Calculated properties

* rhombohedral LiBSe$_2$ (space group No. 160): PBE+D3(BJ) (remark: doubtful: so small a gap may close between the k-points) calculated bandgap energy 0.0 eV
* 3C-AlN, under 3 GPa pressure: optB88-vdW calculated bandgap energy 3.5 eV; vs measured: AlN (zinc blende, F-43m) at ambient pressure: band gap 5.34 eV (indirect)